DFT results

Task: estimate the HSE06 on r2SCAN geometries result for a Ga atom (bonded to 6 O at 1.93 to 2.16 Å) in amorphous InGaZnO4 (cooled at 270 K/ps) (defect-free, quenched sample 1) (remark: such values missed their lab check; a learned potential made the glass).
Answer: ⁷¹Ga quadrupole coupling C_Q (eQV_zz/h) 5.8 MHz

Task: estimate the HSE06 on r2SCAN geometries result for a Ga atom (bonded to 4 O; 2.34 Å from the defect) at interstitial H (charge -1; as H on metal; nearest metals Zn at 1.6 Å, Zn at 1.7 Å, Ga at 2.3 Å, Zn at 2.9 Å and Zn at 3.0 Å) in amorphous In-Ga-Zn oxide (In:Ga:Zn = 1:3:6) (remark: such values missed their lab check; a learned potential made the glass; usually not the lowest form at this charge).
Answer: ⁷¹Ga quadrupole coupling C_Q (eQV_zz/h) -20.1 MHz